Calculated properties

- low quartz (silica), carbon at an interstitial site, charge -1, spin 1/2, about C1 symmetry, nucleus: Si with 3 O at 1.62 to 1.63 Å and 1 C at 1.81 Å, 1.81 Å from the atom with the most spin, mean of 2 alike: HSE06 hybrid DFT (remark: the isotropic part lacks core polarization) isotropic ²⁹Si hyperfine parameter A_iso 43.8 MHz, ²⁹Si anisotropic HFCC A_aniso (A∥ = A_iso + 2A_aniso) -3.09 MHz
- amorphous InGaZnO4 (cooled at 3 K/ps), O atom (bonded to 1 In, 1 Ga and 2 Zn; 2.75 Å from the defect) at interstitial H (charge +1; as a hydroxyl; nearest metals Ga at 2.3 Å, Ga at 2.7 Å, In at 2.8 Å, Zn at 2.9 Å and In at 3.0 Å): LAK on r2SCAN geometries (remark: such values missed their lab check; a learned potential made the glass; includes a lasting rearrangement of the glass) ¹⁷O quadrupole coupling C_Q (eQV_zz/h) 3.47 MHz
- bare Ru(0001) slab, surface Ru atom (bonded to 9 Ru, and to F of the adsorbate; level with the adsorbate-free surface's top heavy atom; one of 7 alike) beside the adsorbed product of the step WF6 → WF5* + F*, coverage = 0.99/nm2: r2SCAN on r2SCAN+rVV10 geometries (remark: the product may have lower forms) ground-state Bader charge of Ru 0.15 e, Bader charge on core-ionised Ru, counting the hole's positive charge -0.14 e, range of initial-state Ru 3d5/2 core-level shifts among like atoms (max − min) 0.07 eV
- bare Mo(110), reaction MoO2Cl2 → MoOCl2* + O* at a full inhibitor layer of pivalic acid (bound by tBuCOOH → C5H9O* + O* + ½ H2; 2.6 per nm²), 1.54 nm² cell, gas at 10 Pa: transition-state theory on optB88-vdW//r2SCAN+rVV10 (remark: not checked against measurements; from a constrained structure, not a true saddle; the inhibitors move aside, over an unknown barrier; the rate leaves out the wait in a deeper state, so may be far too fast; the top may be a constrained point on the way into the layer; with estimated vibrations) log10 of the site-normalized net reaction rate in s⁻¹ at 250 °C, with competing channels neglected -0.6, log10 of the site-normalized net reaction rate in s⁻¹ at 400 °C, with competing channels neglected -0.6, log10 of the site-normalized net reaction rate in s⁻¹ at 550 °C, with competing channels neglected -1.6